We ran DFT (PBEsol) on Zn substituting for Pd (11-fold site) in Pd5AuAs (P4/mmm) (1 in 20) and found that its electronic density of states near the Fermi level (within about 0.4 eV) is 0.492 states/eV per atom.

When As replacing Si in rhombohedral SrNiSi₂ (R3̄m) (1 out of 16) is calculated with DFT (PBEsol), the substitution energy is -0.03 eV.

We ran HSEsol on Ag substituting for Mg (next to 3 In, 3 Ir, 4 Mg and 1 Ni) in Mg4IrNiIn2 (P-6m2) (1 in 16) and found that its electronic density of states near the Fermi level (within about 0.4 eV) is 0.373 states/eV per atom.

We ran r2SCAN meta-GGA on Al substituting for Zn in LaZnC (C2/m) (1 in 8) and found that its substitution energy is -0.21 eV.

We ran HSE06+D3(BJ) on P substituting for O (site 3 of 6) in VO3 (C2/m) (8.33% P) and found that its computed largest energy gap near the Fermi level is 0.387 eV, its computed E_gap (HOMO-LUMO) is 0.000 eV, its total magnetization of the cell is 3 μB and its maximum local spin moment is 1.313 μB.

When TiMnCo4 (F-43m) is calculated with DFT (PBEsol), the electronic density of states near the Fermi level (within about 0.4 eV) is 1.175 states/eV per atom, the electron spin polarization in an energy window around EF is -39.86 % and the maximum local spin moment is 3.379 μB.

When the (100) surface of tetragonal Pt₂CuIn (I4/mmm) (6.0 Å thin film) is calculated with HSE06 hybrid DFT (remark: doubtful: the k-mesh, or the interpolation on it, may be too coarse), the work function φ is 4.73 eV.

We ran DFT (PBEsol) on N replacing O (next to 1 Ge) in tetragonal U₂SiGeO₈ (I4̄) (6.25% N substitution) and found that its total magnetization of the cell is 7 μB and its maximum local spin moment is 1.548 μB.

We ran r2SCAN meta-GGA on orthorhombic Mg₂GeSiN₄ (Pmn2₁) and found that its effective mass of electrons is 0.30 m_0.

We ran r2SCAN meta-GGA on a (001) film of RaCrS2 (about 9 Å thick (on the ordered crystal's own axes)) and found that its work function φ is 2.86 eV.

When GeTaO3 (C2) is calculated with r2SCAN meta-GGA, the heat of formation is -2.19 eV atom⁻¹.

When the (001) surface of cubic SrSnF₆ (Fm3̄m) (17.5 Å thin film) is calculated with r2SCAN+D3(BJ), the EA is 3.44 eV.

When the (001) surface of orthorhombic TlTaSe₃ (Pnma) (22.1 Å thin film) is calculated with r2SCAN+D3(BJ)-ATM, the surface formation energy is 0.25 J/m2.

We ran r2SCAN meta-GGA on W replacing Mo (next to 4 Mo, 1 Ta and 3 Ti) in orthorhombic Ti₃TaMo₈ (Immm) (1 out of 24) and found that its electronic density of states near the Fermi level (within about 0.4 eV) is 0.741 states/eV per atom.

When Si replacing As in tetragonal La₄Ge₂As (I4̄2d) (1 out of 4) is calculated with HSE06 hybrid DFT, the electronic density of states near the Fermi level (within about 0.4 eV) is 0.591 states/eV per atom.

When tetragonal CaPdAuGa₂ (P4/nmm) is calculated with DFT (PBEsol) (remark: without LO-TO splitting), the highest Γ-point phonon frequency is 225 cm-1.

When the (110) surface of tetragonal Zr₂Pd₂AlSb (I4̄2d) (8.8 Å thin film) is calculated with HSE06 hybrid DFT (remark: doubtful: it includes the strain energy of another functional's geometry), the surface formation energy is 1.84 J/m2.

When a sheet of ScBr3 is calculated with DFT (PBEsol), the EA is 4.14 eV.

We ran DFT (PBEsol) on the (001) surface of monoclinic CdSnO₂ (P2₁/m) (15.3 Å thin film) and found that its ionization potential is 5.39 eV.

When Cl replacing F (site 1 of 3) in monoclinic CuZnF₅ (C2/c) (1 out of 20) is calculated with r2SCAN+D4 (remark: not the ground state), the total magnetization of the cell is 8 μB and the maximum local spin moment is 1.235 μB.

When triclinic NaNiAsO₄ (P1̄) is calculated with rMS-RPBEl, the maximum local spin moment is 1.667 μB.

We ran HSE06 hybrid DFT on triclinic Sc₃Pd₇ (P1̄) and found that its electronic density of states near the Fermi level (within about 0.4 eV) is 0.258 states/eV per atom.

When a neutral Sc-on-Fe antisite (site 1 of 2) in rhombohedral LaScFe₂O₆ (R3) (vs. pure elements, 40 atoms/cell) is calculated with DFT (PBEsol) (remark: doubtful), the energy of formation is -5.23 eV.

We ran DFT (PBEsol) on tetragonal Tl₂ZnSnSe₄ (I4̄2m) (remark: doubtful: the gap is so narrow that the bands may be inverted) and found that its direction-averaged hole mass mh (harmonic mean) is 0.434 m_0.

We ran HSE06 hybrid DFT on a neutral vacancy on the Sr sublattice (site 2 of 2) in rhombohedral Sr₂RhZn (R3m) (vs. pure elements, 28 atoms/cell) (remark: doubtful: it includes the strain energy of another functional's geometry) and found that its energy of formation is 1.99 eV.

When the (100) surface of orthorhombic Pt₄NiGa (Cmmm) (7.8 Å thin film) is calculated with r2SCAN meta-GGA, the electronic density of states near the Fermi level (within about 0.2 eV) is 0.755 states/eV per atom, the electron spin polarization in an energy window around EF is -37.55 % and the maximum local spin moment is 0.968 μB.

When tetragonal V₂Mn₃Al (P4/mmm) is calculated with MACE-MPA-0 (machine-learned potential), the bulk modulus B is 204 GPa.

We ran AM05 on the (100) surface of monoclinic WCr₅ (C2/m) (8.6 Å thin film) and found that its electronic density of states near the Fermi level (within about 0.2 eV) is 0.940 states/eV per atom.

We ran r2SCAN meta-GGA on tetragonal Ti₂MoGe₂ (P4/mbm) and found that its V/N is 15.6 Å3/atom.

When hexagonal Ni₃GaTe₂ (P6₃/mmc) is calculated with r2SCAN+D3(BJ), the electronic density of states near the Fermi level (within about 0.4 eV) is 0.575 states/eV per atom.

We ran r2SCAN+rVV10 on Ni replacing In in a sheet of InGaTe₂ (1 out of 9) (remark: doubtful: the moment doesn't fit the electron count, so bands are partly filled on this k-mesh) and found that its total magnetization of the cell is 1.5 μB and its maximum local spin moment is 0.870 μB.

When monoclinic La₂BiO₅ (C2) is calculated with r2SCAN meta-GGA, the computed largest energy gap near the Fermi level is 1.304 eV and the computed E_gap (HOMO-LUMO) is 1.304 eV.